crystal & method & remark & result \\
\hline
one NH3 molecule on free-standing monolayer h-BN with a four-atom hole (one N and its three neighbours) whose 6 rim atoms are replaced by O & transition-state theory on RPBE-D3(0) on r2SCAN+rVV10 geometries & not checked against measurements; rough, by a factor of ten or more; no tunnelling & per-pore rate of crossing the membrane barrier as log₁₀(r/s⁻¹), from the free gas at 25 °C and 1 bar -17.5; per-pore rate of crossing the membrane barrier as log₁₀(r/s⁻¹), from the free gas at 400 °C and 1 bar -5.2 \\
one CH4 molecule on free-standing graphene with a six-atom hole (one ring) whose 6 rim atoms each carry one H & transition-state theory on rev-vdW-DF2 on r2SCAN+rVV10 geometries & not checked against measurements; rough, by a factor of ten or more; no tunnelling & per-pore rate of crossing the membrane barrier as log₁₀(r/s⁻¹), from the free gas at 25 °C and 1 bar -43.4; per-pore rate of crossing the membrane barrier as log₁₀(r/s⁻¹), from the free gas at 400 °C and 1 bar -16.6 \\
one He atom on free-standing monolayer h-BN with a four-atom hole (one N and its three neighbours) whose 6 rim atoms each carry one H & transition-state theory on HSE06-D3(BJ) on r2SCAN+rVV10 geometries & not checked against measurements; rough, by a factor of ten or more; no tunnelling & per-pore rate of crossing the membrane barrier as log₁₀(r/s⁻¹), from the free gas at 25 °C and 1 bar 2.7; per-pore rate of crossing the membrane barrier as log₁₀(r/s⁻¹), from the free gas at 400 °C and 1 bar 5.2 \\
one Ne atom on free-standing graphene with a divacancy whose 4 rim atoms are replaced by O & transition-state theory on HSE06-D3(BJ) on r2SCAN+rVV10 geometries & not checked against measurements; rough, by a factor of ten or more; no tunnelling & per-pore rate of crossing the membrane barrier as log₁₀(r/s⁻¹), from the free gas at 25 °C and 1 bar -41.0; per-pore rate of crossing the membrane barrier as log₁₀(r/s⁻¹), from the free gas at 400 °C and 1 bar -14.9 \\
one Ne atom on free-standing monolayer 1T-HfS2 with one S vacancy in the upper face & transition-state theory on r2SCAN+rVV10 & not checked against measurements; rough, by a factor of ten or more; no tunnelling & per-pore rate of crossing the membrane barrier as log₁₀(r/s⁻¹), from the free gas at 25 °C and 1 bar -53.9; base-10 logarithm of the per-pore translocation prefactor in s⁻¹ from the gas phase at 1 bar and 25 °C 5.6; per-pore rate of crossing the membrane barrier as log₁₀(r/s⁻¹), from the free gas at 400 °C and 1 bar -20.5; base-10 logarithm of the per-pore translocation prefactor in s⁻¹ from the gas phase at 1 bar and 400 °C 5.8 \\
one He atom on free-standing graphene with a six-atom hole (one ring) whose 6 rim atoms each carry one H & transition-state theory on r2SCAN+rVV10 & not checked against measurements; rough, by a factor of ten or more; no tunnelling & per-pore rate of crossing the membrane barrier as log₁₀(r/s⁻¹), from the free gas at 25 °C and 1 bar -0.5; base-10 logarithm of the per-pore translocation prefactor in s⁻¹ from the gas phase at 1 bar and 25 °C 6.5; per-pore rate of crossing the membrane barrier as log₁₀(r/s⁻¹), from the free gas at 400 °C and 1 bar 3.7; base-10 logarithm of the per-pore translocation prefactor in s⁻¹ from the gas phase at 1 bar and 400 °C 6.8 \\
one Ar atom on free-standing graphene with a six-atom hole (one ring) whose 6 rim atoms are replaced by O & transition-state theory on HSE06-D3(BJ) on r2SCAN+rVV10 geometries & not checked against measurements; rough, by a factor of ten or more; no tunnelling & per-pore rate of crossing the membrane barrier as log₁₀(r/s⁻¹), from the free gas at 25 °C and 1 bar -0.3; per-pore rate of crossing the membrane barrier as log₁₀(r/s⁻¹), from the free gas at 400 °C and 1 bar 3.4 \\
one chlorine atom on defect-free free-standing single-layer hexagonal BN & transition-state theory on RPBE-D3(0) on r2SCAN+rVV10 geometries & not checked against measurements; bonds of the sheet break open; the atom probably desorbs more easily than it passes; rough, by a factor of ten or more; no tunnelling & log₁₀ of the rate in s⁻¹ of crossing the membrane's permeation barrier from the landing site (T = 25 °C) -134.6; log₁₀ of the rate in s⁻¹ of crossing the membrane's permeation barrier from the landing site (T = 400 °C) -53.4 \\